r2SCAN+rVV10 gives chalcopyrite SnZnP₂(213) surface (space group I4̄2d) (remark: may be polar) a surface energy σ of 1.12 J/m^2. r2SCAN+rVV10 predicts that AlInCu₂Se₂S₂(101̄) surface (space group P1) has a surface energy σ of 0.65 J/m^2. r²SCAN predicts that Ga₈Ag₁₆B₈OS₃₁(100) surface (space group P1) has a surface energy σ of 0.32 J/m^2. r2SCAN+rVV10 predicts that PtO₂(101̄2) surface (space group P6₃mc) (remark: may be polar) has a surface energy σ of 1.97 J/m^2. r²SCAN predicts that orthorhombic SnMgN₂(210) surface has a surface energy σ of 1.87 J/m^2. r²SCAN gives Ti₃Sc₂Si₄(021) surface (space group Pnma) a surface energy σ of 1.87 J/m^2. r2SCAN+rVV10 gives Ga₂InN₃(310) surface (space group Cmc2₁) a surface energy σ of 1.91 J/m^2. r²SCAN gives Al₂GaAg₈(511̄) surface (space group C2/m) a surface energy σ of 0.89 J/m^2. r²SCAN gives Ti₄LiO₈(010) surface (space group Cm) a surface energy σ of 0.81 J/m^2. r²SCAN gives the (001) surface of Pb16Zn4HfTi3Nb8O48 (space group Cm) a surface energy σ of 0.83 J/m^2. r2SCAN+rVV10 predicts that AlInAg₂Te₄(102) surface (space group I4̄) has a surface energy σ of 0.45 J/m^2. r2SCAN+rVV10 gives Ga₃Ti₂Zr₃(0001) surface (space group P6₃/mcm) a surface energy σ of 2.04 J/m^2. DFT-LDA gives Ga₄Nb₅(112̄2) surface (space group P6₃/mcm) a surface energy σ of 2.31 J/m^2. r²SCAN predicts that Al₂Sr₃Si₂(001) surface (space group Immm) has a surface energy σ of 0.45 J/m^2. r2SCAN+rVV10 predicts that SnHgCuAgSe₄(101) surface (space group I4̄) has a surface energy σ of 0.44 J/m^2. r²SCAN gives the (001) surface of CeScSi (space group I4/mmm) a surface energy σ of 0.86 J/m^2. r²SCAN predicts that Co₂La₂Te(101̄4) surface (space group P6₃/mmc) has a surface energy σ of 0.85 J/m^2. r²SCAN predicts that In₃CuPd₂Er₃(112̄1) surface (space group P6̄2m) has a surface energy σ of 1.17 J/m^2. r²SCAN predicts that the (2-1-12) surface of Hf6CN2 (space group P-31m) has a surface energy σ of 2.10 J/m^2. GGA-PBEsol gives CuHf₂Si₄(151) surface (space group Cmcm) a surface energy σ of 1.99 J/m^2. r2SCAN+rVV10 predicts that the (10-10) surface of Hf3TaAl2C2 (space group P3m1) has a surface energy σ of 2.28 J/m^2. r²SCAN predicts that Pt₂Ta(110) surface (space group Cmcm) has a surface energy σ of 2.28 J/m^2. r²SCAN predicts that BaSi(010) surface (space group Cmcm) has a surface energy σ of 0.30 J/m^2. r²SCAN gives VZr₁₆Pb₁₅O₄₈(012) surface (space group P1) a surface energy σ of 1.10 J/m^2. r²SCAN gives the (113) surface of Y2RhGa8 (space group P4/mmm) a surface energy σ of 1.08 J/m^2. r²SCAN predicts that PtCd₇Hg₈O₁₆(120) surface (space group C2/m) has a surface energy σ of 0.52 J/m^2. r²SCAN predicts that the (11-20) surface of Tl3BO3 (space group P63/m) has a surface energy σ of 0.22 J/m^2. r2SCAN+rVV10 predicts that WZnN₂(101̄3) surface (space group P6₃mc) has a surface energy σ of 2.65 J/m^2. r²SCAN predicts that A15 IrNb₃(211) surface has a surface energy σ of 2.82 J/m^2. r2SCAN+rVV10 gives Sc₃S(010) surface (space group Cmcm) a surface energy σ of 1.17 J/m^2. r2SCAN+rVV10 predicts that Ga₃MoN₂₀O₅₆(011) surface (space group P1) has a surface energy σ of 0.17 J/m^2. r2SCAN+rVV10 predicts that Ga₂ZnTi(212) surface (space group P4/mmm) has a surface energy σ of 1.66 J/m^2.